We ran WC on the (100) surface of IrSn4 [P4/nbm] (12.7 Å film) (remark: doubtful: it includes the strain energy of another functional's geometry) and found that its surface energy γ is 1.07 J/m2.

When the (010) surface of BaAgBiSe3 [P21/m] (6.4 Å film) is calculated with HSE06, the computed bandgap energy is 1.67 eV.

When triclinic K<sub>2</sub>In<sub>2</sub>IBr<sub>5</sub> [P1, #1] is calculated with PET-OMAD-S+D3(BJ) (machine-learned potential) (remark: doubtful: it relaxed to a cell whose proportions differ from the given one's by over 8%), the mean atomic volume is 34.0 A^3/atom.

We ran TM on a (11-20)-oriented surface of rhombohedral K<sub>2</sub>Na<sub>2</sub>HgAs<sub>2</sub> [R-3m, #166] (10.6 Å film) and found that its IP is 3.20 eV.

We ran PET-OMat-S+D3(BJ) (machine-learned potential) on a (100)-oriented surface of tetragonal Ga<sub>5</sub>As<sub>4</sub>Sb [I-4, #82] (18.2 Å film) and found that its surface energy γ is 0.98 J/m2.

When orthorhombic TaNb<sub>3</sub>O<sub>8</sub> [Immm, #71] is calculated with PBEsol, the lowest zone-center optical phonon frequency (negative if imaginary) is 103.2 cm^-1.

When Y8Ge5Sn [I-4] is calculated with HSE06, the density of states within about 0.4 eV of the Fermi energy is 0.342 states/eV per atom, the Hill shear modulus is 45.24 GPa, the E<sub>VRH</sub> is 111.5 GPa, the c<sub>11</sub> is 148.8 GPa, the c<sub>12</sub> is 28.12 GPa and the c<sub>13</sub> is 28.82 GPa.

We ran r²SCAN+rVV10 on a (100)-oriented surface of CaGeO<sub>3</sub> perovskite [Pnma, #62] (10.6 Å film) and found that its surface energy γ is 1.57 J/m2.

When a neutral Al vacancy in Hf4GaAlN2 [P-6m2] (32-atom cell) is calculated with r²SCAN, the density of states within about 0.4 eV of the Fermi energy is 0.383 states/eV per atom.

When a (010)-oriented surface of monoclinic Sc<sub>6</sub>PAs<sub>5</sub> [C2/m, #12] (11.4 Å film) is calculated with PET-OMat-S (machine-learned potential), the surface energy γ is 1.27 J/m2.

When a (100)-oriented surface of tetragonal ScPtCu [I4mm, #107] (5.0 Å film) is calculated with MVS, the electron work function is 3.70 eV.

We ran HSE06+D3(BJ) on a 2D slab of rhombohedral V<sub>2</sub>CAs<sub>2</sub> [R-3m, #166] (1 layer) and found that its density of states within about 0.2 eV of the Fermi energy is 0.362 states/eV per atom.

When tetragonal W<sub>4</sub>CoCuAl<sub>10</sub> [P4/mmm, #123] is calculated with PBEsol, the lattice parameter a is 3.742 Å and the lattice constant c is 16.38 Å.

We ran r²SCAN on a (10-10)-oriented surface of hexagonal Fe<sub>3</sub>Al<sub>2</sub>Si [P6<sub>3</sub>/mmc, #194] (12.4 Å film) and found that its density of states within about 0.2 eV of the Fermi energy is 0.440 states/eV per atom, its near-E<sub>F</sub> spin polarization is -23.18 % and its largest local spin magnetic moment μ<sub>spin</sub> is 2.563 Bohr magnetons.

When a (010)-oriented surface of orthorhombic Ga<sub>5</sub>PSb<sub>4</sub> [Imm2, #44] (10.6 Å film) is calculated with HSE06, the computed bandgap energy is 1.11 eV.

We ran OFR2 on cubic TiCo<sub>4</sub>Au [F-43m, #216] (remark: doubtful) and found that its net magnetization is 0.85 μB per atom.

We ran r²SCAN+SOC on a (110)-oriented surface of tetragonal Sc<sub>2</sub>HfIn [P4/mmm, #123] (4.6 Å film) and found that its density of states within about 0.2 eV of the Fermi energy is 0.956 states/eV per atom.

We ran r²SCAN+D3(BJ) on a (010)-oriented surface of monoclinic Hf<sub>4</sub>NbC<sub>2</sub>N<sub>3</sub> [Cm, #8] (4.5 Å film) and found that its electron work function is 2.49 eV.

We ran BEEF-vdW on Mg substituting for Ti (site 1 of 3) in Ti4CoCu3 [P4mm] (1 in 16) and found that its density of states within about 0.4 eV of the Fermi energy is 0.930 states/eV per atom, its near-E<sub>F</sub> spin polarization is -13.72 %, its total spin moment per cell is 2.017 Bohr magnetons and its largest local spin magnetic moment μ<sub>spin</sub> is 0.746 Bohr magnetons.

When a (11-20)-oriented surface of trigonal Au<sub>3</sub>In<sub>3</sub>BiSb<sub>2</sub> [P3m1, #156] (9.3 Å film) is calculated with MS-B86bl (remark: doubtful), the density of states within about 0.2 eV of the Fermi energy is 0.378 states/eV per atom.

When substitutional Hg on the Cd site (Hg<sub>Cd</sub>) in orthorhombic Mg<sub>3</sub>CdO<sub>4</sub> [Cmmm, #65] (1 in 4) is calculated with MS0, the computed largest energy gap near the Fermi level is 2.031 eV and the computed electronic gap between occupied and empty levels is 2.031 eV.

When substitutional Zn on the Al site (Zn<sub>Al</sub>) (site 1 of 5) in monoclinic InGa<sub>2</sub>Al<sub>5</sub>As<sub>8</sub> [Cm, #8] (1 in 10) is calculated with r²SCAN, the energy of substitution is 1.28 eV.

We ran r²SCAN on substitutional Sn on the Sb site (Sn<sub>Sb</sub>) in a sheet of SbSe<sub>2</sub> (1 in 12) and found that its electron work function is 5.44 eV.

When a neutral missing Ca atom (V<sub>Ca</sub>) in tetragonal Ca<sub>2</sub>Pd<sub>3</sub>AuSi<sub>4</sub> [P-4m2, #115] (40-atom cell) is calculated with vdW-DF3-opt1, the density of states within about 0.4 eV of the Fermi energy is 0.489 states/eV per atom.

We ran r²SCAN-L on the (001) surface of ZrNbO4 [C2/m] (6.4 Å film) (remark: doubtful: a missing or small moment may come from starting with too little spin, or none) and found that its electron work function is 2.11 eV.

We ran HSE06@PBE on La4SeS3O4 [Cm] and found that its computed bandgap energy is 2.00 eV.

We ran r²SCAN on La4Ag6CuNi [Fmm2] (remark: doubtful: the cell and its end members may not have kept one structure) and found that its mixing energy relative to La<sub>2</sub>Ag<sub>3</sub>Cu and La<sub>2</sub>Ag<sub>3</sub>Ni in the Pmm2 structure is 0.816 meV per atom.

When tetragonal Cs<sub>10</sub>AgAuO<sub>4</sub>Te<sub>2</sub> [I4/mmm, #139] is calculated with PBEsol, the computed bandgap energy is 1.18 eV.

When a neutral Ti antisite on the Au site (Ti<sub>Au</sub>) in tetragonal TiPtAu [I4mm, #107] (27-atom cell) is calculated with HSEsol, the density of states within about 0.4 eV of the Fermi energy is 0.478 states/eV per atom.

We ran PET-OMat-S+D3(BJ) (machine-learned potential) on monoclinic Cs<sub>2</sub>CdAsH [P2<sub>1</sub>/m, #11] and found that its mean atomic volume is 34.0 A^3/atom.

When monoclinic VNbO<sub>4</sub> [C2/m, #12] is calculated with LDA, the density of states within about 0.4 eV of the Fermi energy is 0.494 states/eV per atom, the near-E<sub>F</sub> spin polarization is 94.10 % and the largest local spin magnetic moment μ<sub>spin</sub> is 1.686 Bohr magnetons.

We ran HSE06 on a (001) slab of Ir<sub>2</sub>RhAl<sub>8</sub> (about 11 Å thick (on the ordered crystal's own axes), with Ga for the outermost Al) (remark: doubtful) and found that its electron work function is 4.54 eV.